Crystal, Case, Theory, Remark, Formation energy of the initial state from the neutral site and gas-phase H2O [eV], Relative energy of the transition state (zero: separated neutral site and H2O gas molecule) [eV], Energy change from the isolated neutral site and gaseous H2O to the final state [eV]
an O vacancy near the interface of orthorhombic HfO2(100) on amorphous SiO2, "1.9 Å into the amorphous SiO2 from interface 1, total charge 0, reaction: Si-Si + H2O → Si-OH + H-Si", RPBE, one path at one site in one model; the bonds that change differ from those named; not checked against measurements, 0.03, 2.31, 0.95